r²SCAN run on Si, substitutional Be dopant, charge -2 (remark: such values missed their lab check; one k-point can split like atoms by about 0.3 eV; the frozen core may make Si's shifts 10 to 20% too large) finished: mean initial-state Si 2p binding energy shift of 4 atoms at 2.2 Å from the defect centre, relative to the pristine crystal = -1.23 eV, mean initial-state Si 2p binding energy shift of 12 atoms at 3.8 Å from the defect centre, relative to the pristine crystal = -0.65 eV